DFT results

HSE06 on r²SCAN geometries gives Ir_Si at a Lomer edge dislocation in silicon (Si) (Fd-3m) (Burgers vector 1/2⟨110⟩, line along ⟨110⟩, glide plane (001), core structure: 5/7 ring, one defect per 15.4 Å of line) (remark: the same calculation in r2SCAN missed its lab check; may be much too strong, as the cell's other dislocations add to the shear; the crystal between the cell's cores is strongly sheared) a defect–dislocation binding energy at midgap EF, q = -1 at the core and q = +1 in the bulk, positive for attraction of 0.82 eV, an Eb to the dislocation (q = +1, Eb > 0 attractive) of 0.35 eV, an Eb to the dislocation (q = 0, Eb > 0 attractive) of 0.61 eV and an Eb to the dislocation (q = -1, Eb > 0 attractive) of 1.20 eV.

PBEsol on HSE06 geometries predicts that Ca on Ga's site next to Zn on Ga's site in β-Ga2O3 (C2/m) (charge -1, spin 1/2, on the Ga site with 4 O at a mean 1.84 Å and the Ga site with 6 O at a mean 2.00 Å, about C1 symmetry, nucleus: O with 3 Ga at 1.87 to 2.00 Å, 2.5 Å from the atom with the most spin) has an isotropic hyperfine parameter a for ¹⁷O of -24.2 MHz, an anisotropic ¹⁷O hyperfine coupling constant b (A∥ = a + 2b) of -27.5 MHz, an e²qQ/h for ¹⁷O of 2.81 MHz and a net spin within the atom's Voronoi cell of 0.172 electrons.

ωB97M-V/SMD//B3LYP-D4 predicts that the aqueous-phase hydrolysis of the Si-O linkage by H3O⁺ in the Si(OH)F2-OSiH3 cluster representing SiO2 (associative attack at 1 molar etchant, with 2 more water molecules included explicitly) (remark: this method missed its lab check; probably too high, as the hydronium must stay beside the bond) has a Gibbs free energy change for forming the third intermediate (adduct) from the isolated reactants at 25 °C of 67.7 kJ/mol, a ΔG(isolated reactants → Si–O cleavage TS4) at 25 °C of 69.5 kJ/mol and a ΔG of the product complex vs. separated reactants (25 °C) of 46.7 kJ/mol.

r²SCAN+rVV10//rev-vdW-DF2 predicts that *N2H4 → *NH2NH + *H on C2H5*-precovered Ru(10-15), 5.9 C2H5* nm⁻² (slab area 1.35 × 10⁻¹⁴ cm² per cell) (remark: the same calculation in rev-vdW-DF2 missed its lab check on clean surfaces' barriers; the layer has a lower arrangement that the search missed; the barrier may be too high, as the path starts above the reactants' lowest state; the search may have missed a lower arrangement of the layer; any barrier to entering the layer is left out) has a transition-state energy referenced to the vapor-phase reactant of -0.43 eV.

optB88-vdW//rev-vdW-DF2 predicts that the reaction CH3NCH2* → CH3NCH* + H* on Co/Si-terminated CoSi2(110) (remark: the same calculation in rev-vdW-DF2 missed its lab check) has an ETS − EIS, with the adsorbed reactant as initial state of 0.65 eV and a transition-state energy referenced to the vapor-phase reactant of -1.33 eV.

LAK on r²SCAN geometries gives a Ga atom (neighbours O at 1.83, 1.89, 1.90 and 1.91 Å; H at 1.74 Å; nearest metal In at 2.90 Å; 1.74 Å from the defect) at interstitial H (charge -1; as H on metal; nearest metals Ga at 1.7 Å, In at 1.9 Å, In at 2.4 Å, Ga at 2.9 Å and Ga at 3.4 Å) in amorphous oxide of In and Ga in the atomic ratio 1:2 (remark: such values missed their lab check; a learned potential made the glass; usually not the lowest form at this charge) a ⁷¹Ga C_Q of 18.7 MHz and a quadrupolar asymmetry parameter ηQ of 0.14.

ωB97M-V//ωB97X-D3(BJ) gives RuF5 + HN(CH3)2 → Ru(N(CH3)2)F4 + HF (protonolysis, gas phase) (remark: this method missed its lab check on activation energies) a H(TS) − H(separated reactants) at 298 K on the quartet path of -106.3 kJ/mol.

PBE0-D3(BJ)//ωB97X-D3(BJ) gives the gas-phase dissociative electron attachment e⁻ + MoO2Cl2(thf) → MoO2Cl(thf) + Cl⁻ (thf: tetrahydrofuran) (remark: not checked against measurements) a 0 K thermochemical threshold energy of -0.15 eV.